DFT results

Q: What does r2SCAN+rVV10 give for the Na(110)/MgTe(10-10) interface (remark: this method failed a lab check: work of separation)?
A: The work of separation is 0.446 J/m².

Task: estimate the r2SCAN+rVV10 result for the interface between Rh(111) and MgAl$_2$O$_4$(001).
Answer: spacing 2.34 Å

Q: What does r2SCAN give for PbGe$_7$O$_{16}$ (space group Cmmm, No. 65)?
A: The shear modulus is 125 GPa and the Young's modulus is 317 GPa.

Task: estimate the r2SCAN+rVV10 with HSE06 band edges result for Pnma CaTiO3(010) on I41/amd In2S3(001).
Answer: valence offset (film less substrate) -1.03 eV and conduction offset (film less substrate) 0.963 eV

Task: estimate the r2SCAN+rVV10 with HSE06 band edges result for SnO$_2$(110) covered by Ag(111), coincidence cell 4 (remark: this method failed a lab check: a barrier's change between two metals on one substrate).
Answer: electron barrier -0.196 eV and hole barrier 3.05 eV
When Ag on SnO2 is measured, the Schottky barrier for electrons is 0.65 eV (298 K, photoresponse).

Q: What does r2SCAN+rVV10 give for the Ni$_3$N(0001)/La$_2$O$_2$Te(103) interface (remark: this method failed a lab check: work of separation)?
A: The work of separation is 1.72 J/m².

Task: estimate the r2SCAN+rVV10 with HSE06 band edges result for F-43m InP(100) on P4/nmm BaHfN2(001).
Answer: valence offset (film less substrate) 0.210 eV and conduction offset (film less substrate) -0.551 eV

Task: estimate the r2SCAN+rVV10 with HSE06 band edges result for GeS(100) on RbLuSe$_2$(11-20).
Answer: valence offset (film less substrate) 0.442 eV and conduction offset (film less substrate) -0.524 eV

Q: What does r2SCAN+rVV10 give for the SrF$_2$(111)/Ac$_2$O$_3$(0001) interface?
A: The work of separation is 1.35 J/m², the shortest distance across is 2.52 Å and the interface dipole is 0.407 eV.

Task: estimate the r2SCAN+rVV10 result for the CaO(100)/SrSe(100) interface, coincidence cell 2.
Answer: work of separation 0.432 J/m², shortest distance across 2.60 Å and interface dipole -0.861 eV

Task: estimate the r2SCAN+rVV10 result for the Ag(111)/Ba$_5$Nb$_4$O$_{15}$(0001) interface (remark: this method failed a lab check: work of separation).
Answer: work of separation 0.552 J/m²

Q: What does r2SCAN give for HfNiSi (space group Pnma, No. 62)?
A: The energy given off on taking up solid Al is 0.42 eV per Al atom and the mass that the first step takes up as Al is 5.1 %.